Simulation summary

Calculations on rhombohedral B2HgO6Sn (R-3, no. 148) with SevenNet-l3i5 (machine-learned potential) yield a C44 of 14.12 GPa, a ν_VRH of 0.388, a polycrystalline longitudinal elastic wave velocity v_l of 5.040 km/s, an isotropic aggregate V_S of 2.155 km/s and a Debye temperature from elastic constants of 320.6 K.

Calculations on Sr2Zn3InGe4 (P-4m2) with PET-OMat-S (machine-learned potential) yield a C44 of 28.53 GPa and a ν_VRH of 0.325.

Calculations on tetragonal Ag2Au4La (I4/mmm, no. 139) with SevenNet-0 (machine-learned potential) yield a C44 of 15.39 GPa and a ν_VRH of 0.410.

With PBEsol+D3(BJ), we obtain for tetragonal Cl3RbSr (P4/mbm, no. 127) a C44 of 7.62 GPa, a ν_VRH of 0.350, a polycrystalline longitudinal elastic wave velocity v_l of 3.679 km/s, an isotropic aggregate V_S of 1.769 km/s and a Debye temperature from elastic constants of 187.4 K.

Calculations on tetragonal GaIr2Ti (I4/mmm, no. 139) with PET-OMat-S (machine-learned potential) yield a C44 of 95.95 GPa, a ν_VRH of 0.329, a polycrystalline longitudinal elastic wave velocity v_l of 4.898 km/s, an isotropic aggregate V_S of 2.473 km/s and a Debye temperature from elastic constants of 337.5 K.

Calculations on trigonal AsS2Sc3 (P-3m1, no. 164) with PET-MAD-S 1.6 (machine-learned potential) yield a C44 of 76.00 GPa, a ν_VRH of 0.237, a polycrystalline longitudinal elastic wave velocity v_l of 6.412 km/s, an isotropic aggregate V_S of 3.764 km/s and a Debye temperature from elastic constants of 468.7 K.

With MACE-MPA-0 (machine-learned potential), we obtain for SrCa2Zn2 (I4/mmm) a C44 of 10.36 GPa and a ν_VRH of 0.324.

Calculations on rhombohedral Ag5Cu4 (R3, no. 146) with EAM (force field) yield a C44 of 30.58 GPa and a ν_VRH of 0.367.

Calculations on tetragonal Mo5Ta4Ti (P4/mmm, no. 123) with PET-OMAD-S (machine-learned potential) yield a C44 of 28.61 GPa, a ν_VRH of 0.403, a polycrystalline longitudinal elastic wave velocity v_l of 4.472 km/s, an isotropic aggregate V_S of 1.804 km/s and a Debye temperature from elastic constants of 240.8 K.

With PET-MAD-S 1.6 (machine-learned potential), we obtain for hexagonal AgIn3La3Rh2 (P-62m, no. 189) a C44 of 41.53 GPa, a ν_VRH of 0.322, a polycrystalline longitudinal elastic wave velocity v_l of 3.729 km/s, an isotropic aggregate V_S of 1.911 km/s and a Debye temperature from elastic constants of 221.4 K.

Calculations on trigonal AsAuHLa (P3m1, no. 156) with GGA-PBEsol yield a C44 of 56.63 GPa, a ν_VRH of 0.269, a polycrystalline longitudinal elastic wave velocity v_l of 4.029 km/s, an isotropic aggregate V_S of 2.264 km/s and a Debye temperature from elastic constants of 285.9 K.

Calculations on Y5SnS4 (I4/m) with MACE-MPA-0 (machine-learned potential) yield a C44 of 28.48 GPa, a ν_VRH of 0.252, a polycrystalline longitudinal elastic wave velocity v_l of 5.271 km/s, an isotropic aggregate V_S of 3.036 km/s and a Debye temperature from elastic constants of 352.8 K.

With EAM (force field), we obtain for TiFe2Co5 (I4/mmm) a C44 of 112.4 GPa, a ν_VRH of 0.354, a polycrystalline longitudinal elastic wave velocity v_l of 5.734 km/s, an isotropic aggregate V_S of 2.728 km/s and a Debye temperature from elastic constants of 400.6 K.

Calculations on Sr2CaRuO6 (Fm-3m) with GGA-PBEsol (remark: not the ground state) yield a C44 of 16.12 GPa, a largest normal-mode wavenumber at the simulation cell's Brillouin-zone center of 801.3 cm^-1, a highest spin moment of any atom of 1.002 μ_B, a ν_VRH of 0.367, a polycrystalline longitudinal elastic wave velocity v_l of 5.862 km/s and an isotropic aggregate V_S of 2.690 km/s.

Calculations on NiAl2Ru2 (P4/m) with PET-OMat-S (machine-learned potential) yield a C44 of 131.2 GPa, a largest normal-mode wavenumber at the simulation cell's Brillouin-zone center of 372.2 cm^-1, a ν_VRH of 0.284, a polycrystalline longitudinal elastic wave velocity v_l of 6.323 km/s, an isotropic aggregate V_S of 3.470 km/s and a Debye temperature from elastic constants of 489.1 K.

With MACE-MPA-0 (machine-learned potential), we obtain for tetragonal Ag2Cu4Ni (I4mm, no. 107) a C44 of 66.21 GPa, a ν_VRH of 0.385, a polycrystalline longitudinal elastic wave velocity v_l of 4.057 km/s, an isotropic aggregate V_S of 1.752 km/s and a Debye temperature from elastic constants of 246.9 K.